DFT results

Co3Ni2Pd [#12] by r2SCAN -> formation energy per atom 0.02 eV atom⁻¹
Co2V2O7 [#2] by r2SCAN -> formation energy per atom -2.05 eV atom⁻¹